{"compound": "bare Mo(110)", "system": "reaction HBpin → C6H12BO2* + H* (by C-H scission; HBpin = pinacolborane), 1.12 nm² cell", "method": "optB88-vdW//r²SCAN+rVV10", "remark": "r2SCAN+rVV10 missed its lab check on barriers", "transition-state energy relative to the adsorbed state [eV]": 0.78, "transition-state energy relative to the separated reactants [eV]": -1.02}
{"compound": "Si0.5Ge0.5(100)-2×1 surface with one hydrogen atom bonded to each end of every dimer", "system": "reaction Ge-H* + PH3 → Ge-PH2* + H2, 1.22 nm² supercell", "method": "HSE06-D3(BJ)//r²SCAN+rVV10", "remark": "r2SCAN+rVV10 missed its lab check on barriers; one random arrangement of the alloy", "transition-state energy relative to the adsorbed state [eV]": 2.24, "transition-state energy relative to the separated reactants [eV]": 1.91}
{"compound": "non-crystalline InGaZnO4 bearing 6.9 surface OH groups per nm²", "system": "reaction O-H* + SiHCl3 → O-SiHCl2* + HCl (first ligand exchange), 1.16 nm² supercell", "method": "RPBE//r²SCAN+rVV10", "remark": "r2SCAN+rVV10 missed its lab check on barriers; a higher saddle may lie on the way; one patch of a glass that a learned potential made; other bonds change too", "barrier height ΔE‡ referenced to the adsorbed reactant state [eV]": -0.50, "overall barrier Eb (biggest climb from any state to a downstream state, up to and including desorption) [eV]": 0.66}
{"compound": "β-Si3N4(0001) with 6.0 NH2 and 6.0 NH per nm²", "system": "etch step (*N)SiF3 + H2(g) → *NH + SiHF3(g) (H2 breaking the last Si-N back bond; once the site has reacted with 2 HF; the site also has a dative bond), 1.50 nm² cell", "method": "r²SCAN+rVV10", "remark": "this method missed its lab check on barriers; the reference surface relaxed to a lower form", "ΔE‡ relative to the adsorbed reactants [eV]": 1.85, "transition-state energy relative to the separated reactants [eV]": 1.78, "E(TS) − E(adsorbed products) [eV]": 1.59}
{"compound": "hydroxylated (0001) surface of α-Al2O3 with a bridging OH density of 15.3 nm⁻²", "system": "reaction O-H* + (O)2Hf(NEtMe)2* → (O)3Hf(NEtMe)* + HNEtMe (later ligand exchange; following O-H* + Hf(NEtMe)4 → O-Hf(NEtMe)3* + HNEtMe and then O-H* + O-Hf(NEtMe)3* → (O)2Hf(NEtMe)2* + HNEtMe; the grafted Hf is bonded to two O and one OH of the surface), 1.37 nm² surface cell", "method": "r²SCAN+rVV10", "remark": "this method missed its lab check on barriers", "activation barrier [eV]": 0.06, "reverse activation barrier measured from the adsorbed final state [eV]": 0.96, "max(Ej − Ei) over all states i and later states j of the reaction path, including the desorbed state [eV]": 1.00}
{"compound": "clean (100) surface of TiN", "system": "reaction C2H3O2* → CH3* + CO2 at a full inhibitor layer of acetic acid (bound by AcOH → C2H3O2* + ½ H2; 5.6 per nm²), 1.78 nm² supercell", "method": "RPBE//r²SCAN+rVV10", "remark": "r2SCAN+rVV10 missed its lab check on layers' densities and losses; a higher saddle may lie on the way", "activation energy [eV]": 2.62}
{"compound": "hydroxylated α-cristobalite SiO2(101) with 4.9 single silanols per nm²", "system": "reaction O-SiMe3* + Hf(NEtMe)4 → O-Hf(NEtMe)3* + SiMe3(NEtMe) (inhibitor's displacement; following O-H* + SiMe3(NMe2) → O-SiMe3* + HNMe2; the grafted Si is bonded to one O of the surface), 1.63 nm² surface cell", "method": "rev-vdW-DF2//r²SCAN+rVV10", "remark": "not checked against measurements; a higher saddle may lie on the way", "forward reaction barrier from the adsorbed state [eV]": 2.41, "transition-state energy relative to the separated reactants [eV]": 1.42}
{"compound": "bare Cu(111)", "system": "reaction ethanedithiol → HS* + C2H4* + HS* (in which further bonds part too; ethanedithiol = 1,2-ethanedithiol), 0.88 nm² cell", "method": "optB88-vdW//r²SCAN+rVV10", "remark": "r2SCAN+rVV10 missed its lab check on barriers", "transition-state energy relative to the adsorbed state [eV]": 0.62, "transition-state energy relative to the separated reactants [eV]": -0.34}